Computed values

Within r2SCAN+rVV10, the YZn(110) (Pm-3m)/GeTe(110) (Fm-3m) interface (remark: this method failed a lab check: work of separation) is found to have a work of separation W$_{sep}$ of 1.89 J/m2.